[one-shot HSE06 on r2SCAN+rVV10 orbitals and geometries] a free-standing (001) film of 2 cation layers cut from antipolar orthorhombic (Pbca) ZrO2, indexed on a 10.1 × 5.3 × 5.1 Å cell, bare (remark: not checked against measurements): energy of the uncleaved crystal above the bulk monoclinic phase (space group P21/c) = 54.5 meV per cation
[r²SCAN] Al2O3 (alumina) (#167), α-Al2O3 structure type, subjected to tensile hydrostatic stress: triaxial modulus 3B (three times the bulk modulus) = 776 GPa
[r²SCAN] amorphous InGaZnO4, O atom (bonded to 1 In, 2 Ga and 1 Zn; 2.70 Å from the defect) at an O vacancy (charge 0; the missing O was bonded to 2 Ga and 1 Zn; nearest metals Ga at 1.3 Å, Zn at 1.9 Å, Ga at 2.5 Å, Ga at 3.1 Å and Zn at 3.4 Å) (remark: such values missed their lab check; a learned potential made the glass): ¹⁷O quadrupole coupling constant (C_Q) = 2.75 MHz, quadrupolar asymmetry = 0.87
[r2SCAN+rVV10] bare Si(001)-2×1, band of the Si-H stretch of SiH3 bonded to Si (mixed with the symmetric Si-H stretch of SiH2 bonded to Ge and Si; 3 modes per cell) at the reacting site after the step Si2H6(g) → Si2H5* + H* (at neighbouring atoms of two dimers in one row (bare Si and bare Ge)), 2.4 nm² supercell (remark: the product may have lower forms): average bond length for the stretching mode = 1.487 angstrom, bond-parallel Cartesian force constant k_∥ between the two bonded atoms = 16.4 eV/Å²